Crystal; Symmetry; Case; Theory; Remark; Result
amorphous InGaZnO_x (In/Ga/Zn molar ratio 1/4/1); -; Zn atom (bonded to 5 O at 1.94 to 2.37 Å), non-defective cell, melt-quench realization 8; DFT-r2SCAN; "such values missed their lab check; a learned potential made the glass; the sign means little, as η is near 1"; "⁶⁷Zn quadrupole coupling C_Q (eQV_zz/h) -19.8 MHz; asymmetry parameter of the nuclear quadrupole interaction 0.99"
(0001)-oriented β-Si3N4 with 6.0 NH2 and 6.0 NH surface species per nm²; -; band of the N-H stretch of weakly hydrogen-bonded NH bonded to two Si (one mode per cell) at the reacting site after the step N-H* + Ru(EtCp)(dmpd) → N-Ru(EtCp)* + Hdmpd (dmpd = 2,4-dimethylpentadienyl), 1.5 nm² surface cell; r2SCAN+rVV10; "such values missed their lab check in r2SCAN+rVV10; the product may have lower forms"; "vibrational frequency in the harmonic approximation 3402 cm-1; harmonic vibrational frequency upon H-to-D isotopic substitution 2485 cm-1"
interstitial H near the interface of pseudomorphic Ge on Si(001); -; interface 1, 4.1 Å deep in Si, 2 bonded Si neighbours when charged +1, 1 when charged -1; DFT-r2SCAN; "one site in one model; one charge is only metastable; the same calculation in HSE06 missed its lab check"; defect level (0/-1) above EV of germanium -0.41 eV
second transition state in the aqueous cleavage of the Si-C bond of Si(OH)3-CH3 (a low-k organosilicate cluster model) by HF2⁻; -; "6 further explicit waters, etchant at 1 mol/L, associative path; at this point: Si-C breaks and H transfer"; B3LYP-D4/C-PCM; -; "Si–C distance to the leaving group 2.173 Å; imaginary frequency magnitude 1107 cm-1"
Q³ α-cristobalite SiO2(101) surface (4.9 SiOH nm⁻²); -; band of the Hf-O stretch of OH bonded to Hf and In (one mode per cell) at the reacting site after the step Hf-O-H* + InMe3 → Hf-O-InMe2* + CH4 (earlier: HfCl4 binds at O-H and loses Cl as HCl, then H2O replaces the grafted group's Cl with OH, releasing HCl (three times)), 1.6 nm² surface cell; r2SCAN+rVV10; the product may have lower forms; "⟨d⟩ of the stretching bonds 2.025 Å; Cartesian interatomic force constant along the bond 14.6 eV/Å²"
antipolar orthorhombic (Pbca) Hf0.5Zr0.5O2 with S on 1.56% of the anion sites; -; stress-free, Hf16Zr16O63S SQS supercell, one configuration; r2SCAN+rVV10; not checked against measurements; energy relative to the polar orthorhombic Pca2_1 phase -18.5 meV per formula unit
hexagonal La2O3; P-3m1; Zr on La's site, charge 0, spin 1/2, about Cs symmetry, nucleus: La with 7 O at 2.32 to 2.79 Å, 3.72 Å from the atom with the most spin; r2SCAN on HSE06 geometries; "hardly checked against measurements for such a metal; this charge is never the stable one; the isotropic part lacks core polarization"; "isotropic HFCC for lanthanum-139 44.0 MHz; anisotropic ¹³⁹La hyperfine coupling constant b (A∥ = a + 2b) -0.84 MHz"
clean arsenic-terminated silicon (001) surface, 2×1; -; neutral Ga atom on Si's site, 2.36 nm² supercell; r2SCAN+rVV10; -; "⟨d(Ga–host)⟩ for Ga in atomic layer 2 2.45 Å; mean Ga–host bond length at a layer-3 site between the dimer rows 2.42 Å; mean Ga–host bond length in the fourth atomic layer (between the dimer rows) 2.41 Å; d̄(Ga–host), fourth layer, under-row site 2.36 Å; mean Ga-host bond distance (Ga in the 6th atomic layer) 2.39 Å; mean bond length of Ga to its host neighbors in the ninth layer 2.38 Å"
Ag replacing Al at the Σ5 (310) symmetric tilt boundary about [001] in the θ phase CuAl2; -; solute on the Al site 2.3 Å away from the interface plane, boundary area of 0.91 nm² per solute atom; DFT-r2SCAN; not checked against measurements; bulk-to-segregation-site energy difference for the solute, substitutional in bulk CuAl2 as reference (negative = exothermic segregation) -0.08 eV
cubic B1 N1; F-43m; recoil event initiated on the boron sublattice, [-1 1 0.2] knock-on in a 184-atom cell at 0 K, 4-fold coordinated by N, launched 43° from the vector to a bonded neighbour, initial line of flight passing 0.3 Å from the B atom 2.5 Å ahead; r2SCAN molecular dynamics; -; "max. PKA displacement (E_PKA = 74 eV) 3.81 Å; max. PKA displacement (E_PKA = 88.7 eV) 3.89 Å; max. PKA displacement (E_PKA = 106 eV) 3.99 Å; max. PKA displacement (E_PKA = 117 eV) 5.39 Å; max. PKA displacement (E_PKA = 128 eV) 5.11 Å"
reaction Ru(cyclo[CH2CHCHCHCHCH])* → Ru* + cyclo[CH2CHCHCHCHCH]* on Ru(0001) precovered with 3.9 CO per nm²; -; supercell area of 1.02 nm²; optB88-vdW//rev-vdW-DF2; "the same calculation in rev-vdW-DF2 missed its lab check on clean surfaces' barriers; DFT didn't follow the whole path"; "ETS − EIS, with the adsorbed reactant as initial state 0.94 eV; ETS − E(separately adsorbed products) 1.26 eV"
polar orthorhombic (Pca21) ZrO2 with La on 12.5% of the cation sites and Mo on 6.25% of the cation sites; -; stress-free, one quasi-random Zr26La4Mo2O64 cell; DFT-PBEsol; not checked against measurements; ε∞ (mean) 5.62
gas-phase dissociation InCl2(hmds) → InCl(hmds) + Cl; -; hmds: bis(trimethylsilyl)amido; B2GP-PLYP-D3(BJ)//ωB97X-D3(BJ); not checked against measurements; bond dissociation energy D_0 3.84 eV
H2(ads) → 2 H(ads) on Al-terminated Al3Ti(110), Cl precoverage 11.4 nm⁻²; -; supercell area of 1.4 nm²; harmonic transition-state theory on rev-vdW-DF2; "this method missed its lab check on clean surfaces' barriers; the surface itself rearranges; the layer rearranges into a lower form than its reference; an adsorbed state may be short-lived; the layer has a lower arrangement that the search missed; the barrier may be far too high, as the path may not begin at the reactant's lowest pose; may include a further rebuilding of the surface; a lower path may have been missed; DFT didn't follow the whole path"; log10(k_rev/s⁻¹) at 300 °C, per site at unit coverages 3.9
cubic Y2O3; Ia-3; Ca on Y's site next to N on O's site, charge +2, spin 1, on the Y site with 6 O at a mean 2.28 Å, about C1 symmetry, nucleus: Y with 5 O at 2.13 to 2.28 Å and 1 N at 2.67 Å, 2.67 Å from the atom with the most spin; PBEsol on HSE06 geometries; -; net spin within the atom's Voronoi cell 0.016 electrons
amorphous InGaZnO_x (In/Ga/Zn molar ratio 2/1/3); -; "Zn atom (bonded to 4 O and 1 H; to 4 O without the defect; 1.89 Å from the defect) at interstitial H (charge -1; as H on metal; nearest metals Ga at 1.6 Å, Zn at 1.9 Å, Zn at 3.1 Å, In at 3.2 Å and In at 3.3 Å)"; LAK on r2SCAN geometries; "such values missed their lab check; a learned potential made the glass; usually not the lowest form at this charge; includes a lasting rearrangement of the glass"; ⁶⁷Zn quadrupole coupling C_Q (eQV_zz/h) 13.4 MHz
cubic Si; Fd-3m; Si-site Cr impurity at the Frank partial bounding an extrinsic stacking fault, Burgers vector 1/3⟨111⟩, line along ⟨110⟩, fault plane (111), core structure: 5/7 ring, with every atom fourfold, one defect per 15.4 Å of line; DFT-r2SCAN; not checked against measurements; 0/-1 charge-state transition energy in the bulk crystal, away from the dislocation, referenced to the bulk valence band edge 0.77 eV
Ge(100)-(2×1) with the dangling bond of every dimer atom saturated by one Cl; -; "N atom (in C8H24HfN4; bonded to 2 C and Hf; one of 3 alike) of reacted Hf(NMe2)4 (turned into C8H24ClHfN4 (with Cl from the slab, on Ge)), areal coverage of 0.78 per square nanometer"; PBEsol ΔSCF on r2SCAN+rVV10 geometries; "not checked against measurements; other products may be lower"; N 1s XPS chemical shift vs. N bonded to 2 C and one Hf in gaseous tetrakis(dimethylamido)hafnium -0.20 eV
W; Im-3m; Au on W's site at the 1/2⟨111⟩ 71° mixed dislocation, Burgers vector 1/2⟨111⟩, line along ⟨111⟩, glide plane (110), one defect per 8.2 Å of line; DFT-PBEsol; -; "shortest interatomic distance to Au in the bulk crystal 2.77 Å; Löwdin atomic charge on Au (bulk) 0.66 e"
reaction Pt(PF3)2* → Pt(PF3)* + PF3* on Si-terminated PtSi(011) (axes b < a < c) precovered with 10.1 Si per nm²; -; supercell area of 1.58 nm²; optB88-vdW//rev-vdW-DF2; the same calculation in rev-vdW-DF2 missed its lab check on clean surfaces' barriers; "ETS − EIS, with the adsorbed reactant as initial state 0.42 eV; ETS − E(separately adsorbed products) 0.25 eV"
the aqueous equilibrium [Sr(C2H7O7P2)(H2O)7]⁺ ⇌ [Sr(C2H6O7P2)(H2O)5] + 2 H2O + H⁺; -; ligand, in any protonation state: 1-hydroxyethane-1,1-diphosphonate; ωB97M-V/C-PCM//B3LYP-D4 with no outer waters and a literature proton hydration energy; the same calculation in ωB97M-V/SMD missed its lab check; pKa (25 °C) -5.4
extra Ge atom in OSG (SiCOH) with a CH3:Si ratio of 1:3; -; charge state q = 0, lowest-energy site per supercell, averaged over supercells; DFT-r2SCAN; "this method missed its lab check; the glass is a bond-switching model"; separation of the germanium atom from its closest neighbor 1.57 Å
Pt(111), with a quarter layer of O in fcc hollows (2×2); -; "surface Pt atom (bonded to 9 Pt, and to N of the adsorbate; 1.1 Å below the adsorbate-free surface's top heavy atom) beside reacted pyridine (split into C5H4N (on O and Pt) and H (on Pt)), coverage 0.94 per nm²"; PBEsol ΔSCF on r2SCAN+rVV10 geometries; "its lab check passed, but had no case like this; other products may be lower"; "EB(Pt 4f7/2) (EF = 0, calibrated to one experimental line) 71.25 eV; Pt 4f7/2 BE shift from the substrate signal 0.19 eV"
bare WC(0001), ending in W; -; ordered monolayer of the carboxylic acid C13H26O2 (R-COOH → RCOO* + ½ H2, R = dodecyl), 4.55 molecules/nm², 1 per cell; rev-vdW-DF2; a carboxylate has bent over, and binds through its carbon too; "number of gauche torsions along the tails, Ng 0 per cell; average number of bonds between adsorbate and surface, Nb 5 per molecule; average length of the bonds between the molecule's oxygen and surface tungsten 2.01 Å; average length of the bonds between the molecule's carbon and surface tungsten 2.49 Å"